DFT results

r²SCAN gives ZrTa₂C₃ [P3̄m1, No. 164] a shear modulus G of 215 GPa and an elastic modulus of 522 GPa. r²SCAN+rVV10 gives AgBiP₂Se₆ [R3̄, No. 148] a shear modulus G of 13 GPa and an elastic modulus of 33 GPa. GGA-PBEsol gives V5S4 [I4/m] a shear modulus G of 90 GPa and an elastic modulus of 226 GPa. r²SCAN gives La₄Mg [I4/m, No. 87] a shear modulus G of 16 GPa and an elastic modulus of 39 GPa. r²SCAN gives NiAs-type FeSb a shear modulus G of 50 GPa and an elastic modulus of 122 GPa. r²SCAN+U gives CaNi(CO₃)₂ [R3̄, No. 148] a shear modulus G of 47 GPa and an elastic modulus of 124 GPa. GGA-PBEsol gives Pd7Se2 [P21/c] a shear modulus G of 38 GPa and an elastic modulus of 107 GPa. r²SCAN gives KNi₄P₂ [R3̄m, No. 166] a shear modulus G of 32 GPa and an elastic modulus of 86 GPa. r²SCAN+rVV10 predicts that PbReO₄Cl [Pmn2₁, No. 31] has a shear modulus G of 19 GPa and an elastic modulus of 50 GPa. r²SCAN gives Ca₅Al₉ [R3̄m, No. 166] a shear modulus G of 36 GPa and an elastic modulus of 88 GPa. r²SCAN predicts that ZrTe₂O₈ [C2/c, No. 15] has a shear modulus G of 89 GPa and an elastic modulus of 223 GPa. r²SCAN predicts that Pt₂Au [P3̄m1, No. 164] has a shear modulus G of 44 GPa and an elastic modulus of 125 GPa. r²SCAN predicts that Mn₃PdS₆ [R3̄, No. 148] has a shear modulus G of 26 GPa and an elastic modulus of 68 GPa. r²SCAN gives Ba₂Ta₃O₉ [P3̄m1, No. 164] a shear modulus G of 120 GPa and an elastic modulus of 302 GPa. r²SCAN predicts that Sr2Ti3O8 [Pmmn] has a shear modulus G of 74 GPa and an elastic modulus of 185 GPa. r²SCAN gives CuAl₂AsSe₂ [I4̄m2, No. 119] a shear modulus G of 35 GPa and an elastic modulus of 90 GPa. r²SCAN gives TiSn3O8 [Immm] a shear modulus G of 101 GPa and an elastic modulus of 263 GPa. r²SCAN+rVV10 predicts that Pt4Si [P4/nmm] has a shear modulus G of 76 GPa and an elastic modulus of 208 GPa. r²SCAN gives Sm₂Dy₃Ge₄ [P2₁/c, No. 14] a shear modulus G of 37 GPa and an elastic modulus of 97 GPa. r²SCAN predicts that Sc₂Ni₃Si [R3̄m, No. 166] has a shear modulus G of 87 GPa and an elastic modulus of 219 GPa. r²SCAN+rVV10 predicts that CaGa₂SnAs₄ [I4̄2m, No. 121] has a shear modulus G of 13 GPa and an elastic modulus of 37 GPa. r²SCAN predicts that Sr₂Ag₃In [Cm, No. 8] has a shear modulus G of 14 GPa and an elastic modulus of 37 GPa. r²SCAN gives V2Mn3Ga [P-3m1] a shear modulus G of 77 GPa and an elastic modulus of 179 GPa. r²SCAN predicts that LiBeSb [P6₃mc, No. 186] has a shear modulus G of 51 GPa and an elastic modulus of 118 GPa.